Simulation summary

formula	system	functional	remark	result
Si–Si hydrolysis of SiH(SiH₃)(OH)-SiH₃ (silicon cluster model, aqueous, NH₃-assisted)	associative attack at 1 molar etchant, with 3 more water molecules included explicitly	LC-ωPBE-D3(BJ)/SMD//B3LYP-D4	this method missed its lab check	maximum Gibbs energy rise from the reactants or any minimum to a later transition state at 25 °C 66.2 kJ/mol; log10 of the pseudo-first-order Eyring rate constant per bond in s⁻¹ at 25 °C and 1 mol/L etchant 1.2
Si–N bond-breaking reaction between HF₂⁻ and a cluster mimicking silicon nitride (SiF₃-N(SiH₃)₂) under aqueous conditions	associative attack at 1 molar etchant, with 2 more water molecules included explicitly	r2SCAN-D4/SMD//B3LYP-D4	this method missed its lab check; ωB97M-V's Si-N barriers are far below those from measured etch rates	maximum Gibbs energy rise from the reactants or any minimum to a later transition state at 25 °C 33.1 kJ/mol; log10 of the pseudo-first-order Eyring rate constant per bond in s⁻¹ at 25 °C and 1 mol/L etchant 7.0
the aqueous cleavage of the Zr-N bond of ZrF3-NH2 (a cluster model of the oxidised surface of a nitride of Zr) by HF	3 further explicit waters, etchant at 1 mol/L, a path on which the metal first binds the new group	ωB97M-V/SMD//B3LYP-D4	this method missed its lab check; the metal has fewer neighbors than in many solids, so may react far more easily than its film; the metal may hold too few waters; ωB97M-V's barriers on metals are below measured ones	maximum Gibbs energy rise from the reactants or any minimum to a later transition state at 25 °C 40.8 kJ/mol; log10 of the pseudo-first-order Eyring rate constant per bond in s⁻¹ at 25 °C and 1 mol/L etchant 5.7
aqueous cleavage of the Ge-O bond in Ge(GeH₃)₂(OH)-OGeH₃ (cluster model of germanium's native oxide) by H₃PO₄	associative attack at 1 molar etchant, with 3 more water molecules included explicitly	PBE0-D3(BJ)/SMD//B3LYP-D4	this method missed its lab check	maximum Gibbs energy rise from the reactants or any minimum to a later transition state at 25 °C 39.7 kJ/mol; log10 of the pseudo-first-order Eyring rate constant per bond in s⁻¹ at 25 °C and 1 mol/L etchant 5.8
aqueous cleavage of the Si-O bond of Si(C(CH3)3)(CH3)2-OSiH3 (a cluster model of a silylated oxide or low-k film) by HF with H3O⁺	direct mechanism with no adduct intermediate, 3 additional explicit waters, preformed etchant complex at 1 mol/L	ωB97M-V/C-PCM//B3LYP-D4	this method missed its lab check	maximum Gibbs energy rise from the reactants or any minimum to a later transition state at 25 °C 102.8 kJ/mol; decadic logarithm of the Eyring–Polanyi rate per bond in s⁻¹ at 25 °C with the pre-formed etchant complex at 1 mol dm⁻³ -5.2
Sn–O bond cleavage in Sn(CH₃)(OH)₂-OSn(OH)₂CH₃ (tin-oxo photoresist cluster model) by H₃PO₄ in aqueous solution	alternative path (not the lowest found) with the incoming ligand adding to the metal first, 3 extra explicit waters, 1 M etchant	ωB97M-V/C-PCM//B3LYP-D4	this method missed its lab check; rough, as a constrained structure stands in for a saddle; the metal has fewer neighbors than in many solids, so may react far more easily than its film; the metal may hold too few waters; ωB97M-V's barriers on metals are below measured ones; forms with a further bridge, which can be much lower, were left out	maximum Gibbs energy rise from the reactants or any minimum to a later transition state at 25 °C 27.4 kJ/mol
Si–N bond-breaking reaction between OH⁻ and a cluster mimicking silicon nitride (SiF₃-NHSiH₃) under aqueous conditions	with 2 extra explicit water molecules and 1 M etchant, via an associative route other than the lowest route identified	LC-ωPBE-D3(BJ)/SMD//B3LYP-D4	this method missed its lab check; ωB97M-V's Si-N barriers are far below those from measured etch rates	maximum Gibbs energy rise from the reactants or any minimum to a later transition state at 25 °C 63.9 kJ/mol
aqueous AlF₂(H₂O)-NHAl(OH)₂(H₂O) + HCl reaction (Al–N cleavage, AlN cluster model)	via initial addition of the incoming ligand to the metal, 1 M etchant as a preformed complex, 3 added explicit waters	ωB97M-V/SMD//B3LYP-D4	this method missed its lab check; the metal has fewer neighbors than in many solids, so may react far more easily than its film; the metal may hold too few waters; ωB97M-V's barriers on metals are below measured ones; forms with a further bridge, which can be much lower, were left out	maximum Gibbs energy rise from the reactants or any minimum to a later transition state at 25 °C 73.4 kJ/mol; decadic logarithm of the Eyring–Polanyi rate per bond in s⁻¹ at 25 °C with the pre-formed etchant complex at 1 mol dm⁻³ -0.1
reaction of aqueous OH⁻ with the B(NH₂)₂–NHB(NH₂)₂ cluster (BN model) breaking the B–N bond	associative attack at 1 molar etchant, with 3 more water molecules included explicitly	DLPNO-CCSD(T)/CBS//B3LYP-D4 plus ωB97M-V/SMD solvation	this method missed its lab check	maximum Gibbs energy rise from the reactants or any minimum to a later transition state at 25 °C 101.3 kJ/mol; log10 of the pseudo-first-order Eyring rate constant per bond in s⁻¹ at 25 °C and 1 mol/L etchant -5.0
Zr(OSiH₃)₂(OH)-OSiH₃ + HF₂⁻ reaction in water (Zr–O bond breaking, Zr silicate cluster model)	pathway with the entering group first bound to the metal, at 1 M etchant with 3 more explicit waters	LC-ωPBE-D3(BJ)/SMD//B3LYP-D4	this method missed its lab check; another path, with a much lower barrier, may be taken instead; the metal has fewer neighbors than in many solids, so may react far more easily than its film; the metal may hold too few waters; ωB97M-V's barriers on metals are below measured ones; forms with a further bridge, which can be much lower, were left out	maximum Gibbs energy rise from the reactants or any minimum to a later transition state at 25 °C 58.5 kJ/mol; log10 of the pseudo-first-order Eyring rate constant per bond in s⁻¹ at 25 °C and 1 mol/L etchant 2.5
the aqueous cleavage of the Si-O bond of Si(C(CH3)3)(OH)2-OSiH3 (a cluster model of a low-k film or a silane's monolayer) by water	3 further explicit waters, in pure water, associative path	PBE0-D3(BJ)/SMD//B3LYP-D4	this method missed its lab check	maximum Gibbs energy rise from the reactants or any minimum to a later transition state at 25 °C 115.3 kJ/mol; decadic logarithm of the Eyring–Polanyi rate per bond in s⁻¹ at 25 °C in neat water -7.4
aqueous-phase scission of the silicon–oxygen bond in SiF₃-OSi(OH)₃ (a molecular model for SiO₂) by the HF₂⁻ ion	1 additional explicit water molecule(s), etchant 1 mol/L, associative pathway	PBE0-D3(BJ)/SMD//B3LYP-D4	this method missed its lab check; with so few waters the barrier may be far off	maximum Gibbs energy rise from the reactants or any minimum to a later transition state at 25 °C 44.1 kJ/mol; log10 of the pseudo-first-order Eyring rate constant per bond in s⁻¹ at 25 °C and 1 mol/L etchant 5.1
oxidation of Ge(GeH₃)(SiH₃)₂-H (a cluster analogue of SiGe) at its Ge-H bond by ethaneperoxoic acid in aqueous media	extra explicit H2O: 3, etchant: 1 mol/L, mechanism: one-step oxidation	ωB97M-V/C-PCM//B3LYP-D4	this method missed its lab check; B3LYP-D4 and ωB97M-V disagree, so the saddle may be misplaced; probably too high, as this functional overestimates saddles with a long O-O bond; ωB97M-V's barriers for Ge and SiGe are far above those from measured etch rates	maximum Gibbs energy rise from the reactants or any minimum to a later transition state at 25 °C 136.4 kJ/mol; log10 of the pseudo-first-order Eyring rate constant per bond in s⁻¹ at 25 °C and 1 mol/L etchant -11.1
reaction in which H₂O₂ keeps its own O–O bond while splitting the Ti–O bond of Ti(OSiH₃)₂(OH)–OSiH₃ (a cluster model of titanium silicate) in water	pathway with the entering group first bound to the metal, at 1 M etchant with 3 more explicit waters	ωB97M-V/C-PCM//B3LYP-D4	this method missed its lab check; the metal has fewer neighbors than in many solids, so may react far more easily than its film; the metal may hold too few waters; ωB97M-V's barriers on metals are below measured ones; forms with a further bridge, which can be much lower, were left out	maximum Gibbs energy rise from the reactants or any minimum to a later transition state at 25 °C 47.6 kJ/mol; log10 of the pseudo-first-order Eyring rate constant per bond in s⁻¹ at 25 °C and 1 mol/L etchant 4.5
the aqueous oxidation of the Si-Si bond of SiH(OSiH3)(SiH3)-SiH3 (a cluster model of silicon's native oxide) by H2O2 with HF	3 further explicit waters, etchant at 1 mol/L, its parts already together, an alternative to the lowest path found, one-step oxidation	r2SCAN-D4/SMD//B3LYP-D4	this method missed its lab check	maximum Gibbs energy rise from the reactants or any minimum to a later transition state at 25 °C 60.3 kJ/mol
Si-O bond scission in Si(OSiH₃)(CH₃)₂-OSiH₃ (low-k SiCOH cluster model) by aqueous HF₂⁻ in the presence of NH₄⁺	3 additional explicit water molecules, 1 M preassociated etchant, alternative associative pathway, not the lowest path found	r2SCAN-D4/SMD//B3LYP-D4	this method missed its lab check	maximum Gibbs energy rise from the reactants or any minimum to a later transition state at 25 °C 82.5 kJ/mol